First-principles data

At the r²SCAN+U level, Bi2CoMnO6 (space group P21/c) shows a density of 8.82 g/cm³ and an energy above competing phases of 29 meV/atom.